Computed values

aqueous reaction SnF3-OSi(OH)3 + HCl (Sn–O cleavage, Sn silicate cluster model), 3 further explicit waters, etchant at 1 mol/L, its parts already together, a path on which the metal first binds the new group
functional: ωB97M-V/SMD//B3LYP-D4
remark: this method missed its lab check; the change with temperature is unreliable; the metal has fewer neighbors than in many solids, so may react far more easily than its film; the metal may hold too few waters; ωB97M-V's barriers on metals are below measured ones; forms with a further bridge, which can be much lower, were left out
Gibbs energy of activation at 80 °C taken as the largest increase from the reactants or any preceding minimum: 41.7 kJ mol⁻¹
lg(k/s⁻¹) per bond from Eyring theory at 80 °C and c(preassociated etchant) = 1 mol/L: 6.7

polar orthorhombic hafnium oxide (space group Pca2_1), Sr-Si pair (Sr_Hf–Si_Hf), charge -2, C1 symmetry, local vibrational mode: the 3rd highest of 3, mainly a stretch of O-Si
functional: r2SCAN
remark: may lie within the host's longitudinal optical band
squared amplitude of the normalised mass-weighted eigenvector on one O atom at a distance of 1.68 Å from the defect Si: 0.53
fraction of the mode's kinetic energy localized on the defect's Si atom: 0.23
squared amplitude of the normalised mass-weighted eigenvector on one O atom at a distance of 1.66 Å from the defect Si: 0.06
squared amplitude of the normalised mass-weighted eigenvector on one O atom at a distance of 1.72 Å from the defect Si: 0.02

rhombohedral LaAlO3 (space group R-3c), N on O's site next to a vacancy of Al, charge +1, C1 symmetry, local vibrational mode: the 2nd highest of 2, an asymmetric O-N-O stretch
functional: r2SCAN
remark: its lab check passed, but had no case like this
ω_harm: 870 cm⁻¹
ν̃_harm (¹⁴N → ¹⁵N at the defect's N): 854 cm⁻¹
harmonic LVM frequency with one ¹⁶O located 1.38 Å from the defect N replaced by ¹⁸O: 857 cm⁻¹

γ-InSe (R3m) with Br on 3.12% of the Se sites (5.3×10²⁰ cm⁻³), bulk layered crystal, periodic array of neutral dopants, site beside 3 In (in its layer's upper half, along z), at the undoped r2SCAN+rVV10 lattice, site symmetry 3m, no spin-orbit coupling
functional: HSE06 on r2SCAN+rVV10 geometries
remark: not checked against measurements; another form is close in energy, and other methods may prefer it
rigid-band Fermi level above the CBM of the pristine host at the same electron density: 0.804 eV
rigid-band density of states at the Fermi level of the undoped host at the same electron concentration: 4.6e+21 per eV per cm³

H-covered AlN(000-1), reaction CH3(g) + H* → CH4(g) (abstraction by a radical) at a surface N atom, H on three top atoms in four, 1.00 nm² cell
functional: transition-state theory on rev-vdW-DF2//r2SCAN+rVV10
remark: r2SCAN+rVV10 missed its lab check on barriers
base-10 logarithm of the forward reaction rate (s⁻¹ per vacant site) for the gaseous reactant at 1 Torr and 1100 °C: 4.0
base-10 logarithm of the forward reaction rate (s⁻¹ per vacant site) for the gaseous reactant at 1 Torr and 1350 °C: 4.2
base-10 logarithm of the forward reaction rate (s⁻¹ per vacant site) for the gaseous reactant at 1 Torr and 1600 °C: 4.3

an extra Y atom in amorphous SiOCN with 11% H, charge 0, mean over cells' lowest sites
functional: r2SCAN+rVV10 on r2SCAN geometries
remark: not checked against measurements; the glass is a bond-switching model; charge or spin leaves the guest in some cells
formation energy in the Y-rich limit (bulk Y reference): -0.53 eV
E_sol (ref. free Y atom): -4.86 eV

(0001) face of 4H-SiC fully covered with OH, one on each surface Si atom, ordered monolayer of the aminosilane C15H36N2Si (O-H* + R-SiMe2(NMe2) → O-SiMe2R* + HNMe2, R = 11-aminoundecyl), 2.04 molecules per nm², 1 per cell
functional: rev-vdW-DF2
remark: this kind of calculation missed its lab check; on the hexagonally stacked one of this polytype's two terraces; such tilts were far too large
polar angle of the tail axis measured from the substrate normal: 66 degrees

initially bare Ag(111), after adsorbing 13.9 N per nm², 0.86 nm² cell
functional: r2SCAN+rVV10
remark: a rebuilt layer, which a real surface needn't reach; the slab may be too thin
Bader charge averaged over added nitrogen atoms that each bind 6 Ag and sit over 0.6 Å below one or more of those: -1.06 e
average distance between added N and its bonded Ag neighbors (6 in all, at least one more than 0.6 Å above it): 2.171 Å

chlorinated α-phase Al2O3(0001) bearing 5.1 terminal chlorine (Cl) and 5.1 bridging OH groups per nm², surface Cl atom (bonded to Hf of the adsorbate; accepting an H bond from O; level with the adsorbate-free surface's top heavy atom) beside the adsorbed product of the step O-H* + Hf(NEtMe)4 → O-Hf(NEtMe)3* + HNEtMe, coverage 0.73 per nm²
functional: PBEsol ΔSCF on r2SCAN+rVV10 geometries
remark: its lab check passed, but had no case like this; the product may have lower forms
binding energy E_b of the chlorine 2p3/2 level with respect to the vacuum level of the surface without adsorbates (calibrated to one measured line): 205.09 eV

Si(110) surface with all other sites capped by H, band of the bend of SiH bonded to Ge and two Si (2 modes per cell) beside the reacting site before the step PH3(g) → PH2* + H* (at two bonded surface atoms (bare Ge and bare Ge)), 1.3 nm² cell
functional: rev-vdW-DF2
harmonic band position averaged over modes with intensities as weights: 590 cm⁻¹

the reaction cyclo[CCCHCH(O)CHCH]* + O* → cyclo[CCCHCCH(O)CH]* + OH* on Ir(100)
functional: r2SCAN+rVV10//rev-vdW-DF2
remark: not checked against measurements
Δ_rE for separately adsorbed species: 0.91 eV

Al substituting for Ni at the coincidence interface of Si-terminated NiSi2(111) with O-terminated α-quartz SiO2(0001), substituting for Ni 1.3 Å from the interface plane, one solute atom per 0.88 nm², matched at 7:4 surface cells, rotated by 19.1°, SiO2 strained by 2.4% and 2.4%
functional: r2SCAN
remark: not checked against measurements; an idealized interface, with no sites tried inside the SiO2; the partner has distorted
segregation energy E_seg (zero: solute substituting in bulk NiSi2, negative: bound): -1.64 eV

gas-phase dissociative ionization e⁻ + Mo(CO)5(thf) → Mo(CO)5⁺ + THF + 2 e⁻, thf: tetrahydrofuran
functional: ωB97M-V//ωB97X-D3(BJ)
remark: not checked against measurements; far from the other functionals
minimum energy thermochemically required for the reaction at 0 K: 8.93 eV

zinc-blende indium phosphide, H-Sn pair (H_i–Sn_In), in its lowest form at each charge
functional: r2SCAN
P_min (q = 0), lowest principal value of the elastic dipole tensor P_ij (P > 0 for expansion): 2.0 eV
second-largest principal component of the elastic dipole tensor for charge state 0 (positive if the defect expands the lattice): 2.0 eV
elastic dipole tensor, max. principal value (q = 0, > 0 for expansion): 8.0 eV

ordered In0.25Al0.75As (space group P-43m), H atom occupying an As lattice site (H_As), an ordered alloy, in the growth that favours it most, with chemical potentials relative to the elements of -0.71 eV for H and -0.78 eV for As
functional: r2SCAN with HSE06 band edges
remark: an unsure finite-size correction; not checked against measurements
E_f(q = -3, E_F = E_VBM): 9.22 eV
E_f(q = -4, E_F = E_VBM): 11.75 eV

lateral Sn diffusion within the coincidence-lattice interface of Cu(111) on N-terminated TiN(111), matched at 4:3 surface cells, rotated by 30°, TiN strained by -2.4% and -2.4%
functional: PBEsol
remark: the same calculation in r2SCAN missed its lab check; an idealized interface
Q along [-101] (formation + migration): 1.25 eV
Q along [1-21] (formation + migration): 1.25 eV
activation energy in the easiest direction minus the bulk value: -0.53 eV
Q_gb,min − Q_bulk + E_seg: -0.51 eV

ordered Hf0.5Zr0.5O2 (space group Pc), O-Ta pair (O_i–Ta_Hf), polar orthorhombic phase, Hf and Zr in alternate (001) planes, charge -2, spin 1/2, about C1 symmetry, nucleus: O with 2 Zr at 2.01 to 2.17 Å and 1 Ta at 2.10 Å, 2.1 Å from the atom with the most spin
functional: r2SCAN on HSE06 geometries
electric quadrupole interaction constant eQV_zz/h of O-17: 2.39 MHz
Voronoi spin population of the atom: 0.043 electrons

bixbyite-structure In2O3(111) surface hydroxylated with 3.4 bridge-bonded OH per nm², reaction O-InMe2* + O3 → O-InMe(OOOMe)* (oxidant's insertion; following O-H* + InMe3 → O-InMe2* + CH4; the grafted In is bonded to one O and one OH of the surface), 1.78 nm² cell
functional: rev-vdW-DF2//r2SCAN+rVV10
remark: not checked against measurements; a barrierless path may exist; one determinant describes ozone poorly; the saddle may be that of another motion; the surface has already gained unpaired spins
activation barrier relative to the adsorbed state: 0.11 eV

aqueous cleavage of the Ge-O bond of Ge(GeH3)(OH)2-OGeH3 (a cluster model of germanium's native oxide) by water, 3 further explicit waters, in pure water, associative path
functional: r2SCAN-D4/SMD//B3LYP-D4
remark: this method missed its lab check
Gibbs energy of activation at 25 °C taken as the largest increase from the reactants or any preceding minimum: 74.3 kJ mol⁻¹
log10 of the per-bond transition state theory rate in s⁻¹ at 25 °C in pure H2O: -0.2

alpha-quartz SiO2 (space group P3221), Hg on Si's site, charge -1, spin 1/2, about C2 symmetry, nucleus: Si with 4 O at 1.60 to 1.62 Å, 6.23 Å from the atom with the most spin, mean of 2 alike
functional: HSE06
Voronoi spin population of the atom: 0.001 electrons

bare bixbyite Sc2O3(111) surface, reaction Sc* + TiF4(g) → [1 Ti in Sc's place, with 1 F adsorbed]* + ScF3(g) at a top Sc atom (originally bonded to 5 O), 1.67 nm² cell
functional: ωB97M-V//r2SCAN+rVV10
remark: not checked against measurements
reaction energy of the conversion: -0.21 eV

reaction Sc(acac)3* → Sc(acac)2* + acac* on Al/Sc-terminated Al3Sc(111) precovered with 15.3 Al per nm², 2.03 nm² cell, acac: acetylacetonate
functional: rev-vdW-DF2
remark: this method missed its lab check on clean surfaces' barriers; the surface itself rearranges; an adsorbed state may be short-lived; the barrier may be far too high, as the path may not begin at the reactant's lowest pose; DFT didn't follow the whole path
forward barrier E_a,fwd, referenced to the adsorbed reactant: 0.64 eV

bare Ta(110), C atom (in C4H12NSi; bonded to 3 H and N; one of 2 alike) of reacted SiMe2(NMe2)2 (split into C4H12NSi (on Ta), C2H5N (on Ta) and H (on Ta)), coverage 0.81 per nm²
functional: RPBE ΔSCF on r2SCAN+rVV10 geometries
remark: not checked against measurements; other products may be lower
C 1s CLS (reference: C bonded to 3 H and N in gaseous BDMADMS, adsorbate-free surface WF added): -0.69 eV

CF3C(O)2CC(CF3)O(ads) → CC(CF3)O(ads) + CF3C(O)O(ads) on Rh(100)
functional: harmonic transition-state theory on rev-vdW-DF2
remark: this method missed its lab check on barriers
log10 of the forward rate constant in s⁻¹ at 200 °C: 6.6
log10 of the forward rate constant in s⁻¹ at 300 °C: 7.8
log10 of the forward rate constant in s⁻¹ at 400 °C: 8.7
base-10 logarithm of the per-site reverse rate constant in s⁻¹ at 300 °C and unit coverages: -0.2